First-principles data

amorphous oxide with a metal composition of In:Ga:Zn = 3:1:1, O atom (bonded to 2 In, 1 Ga and 1 Zn at 1.98 to 2.23 Å), defect-free, quenched sample 7
functional: LAK on r2SCAN geometries
remark: such values missed their lab check; a learned potential made the glass
¹⁷O quadrupole coupling C_Q (eQV_zz/h): -3.34 MHz

Co-for-Al substitution at the Σ7 [-111] (321) symmetrical tilt GB of NiAl (CsCl prototype), 1.09 solute atoms per nm²
functional: RPBE
remark: not checked against measurements
E_seg at the most stable site vs. the same site type in bulk NiAl (negative if bound): -0.30 eV

single F atom inserted into amorphous Ta75Si25, in one cell, at the most stable site, with nearby atoms Ta 2.09, Ta 2.17, Ta 2.21, Ta 2.22 Å away, without zero-point energy
functional: r²SCAN
remark: not checked against measurements; a learned potential made the glass
solution energy per atom at the most stable site relative to F2 gas: -2.34 eV

reaction SiH3N(CH3)2* → N(CH3)2* + SiH3* on Ni/Si-terminated NiSi(111) precovered with 1.9 (EtCp) per nm², 1.54 nm² cell
functional: harmonic transition-state theory on optB88-vdW//rev-vdW-DF2
remark: the same calculation in rev-vdW-DF2 missed its lab check on clean surfaces' barriers; may be too fast, as any rise to the separated fragments isn't counted
log10(kf/s⁻¹) at 200 °C: 9.3
log10(kf/s⁻¹) at 300 °C: 9.9
log10(kf/s⁻¹) at 400 °C: 10.2